Simulation summary

Formula & Space group & Case & Theory & Remark & Aluminum-27 A-tensor principal value closest to zero [MHz] & Principal ²⁷Al hyperfine coupling of second-largest magnitude [MHz] & Largest-magnitude principal value of the ²⁷Al hyperfine tensor [MHz] \\
\hline
alpha-Al2O3 & R-3c & C on Al's site next to F on O's site, charge +1, spin 1/2, about C1 symmetry, nucleus: Al with 5 O at 1.83 to 2.13 Å and 1 F at 1.85 Å, 3.17 Å from the atom with the most spin & HSE06 & the isotropic part lacks core polarization & 16.5 & 16.6 & 21.2 \\
wurtzite AlN & P63mc & Be on Al's site next to Ca on Al's site, charge -1, spin 1/2, about C1 symmetry, nucleus: Al with 4 N at 1.85 to 1.92 Å, 1.92 Å from the atom with the most spin & HSE06 & the isotropic part lacks core polarization & -21.0 & -23.3 & -23.8 \\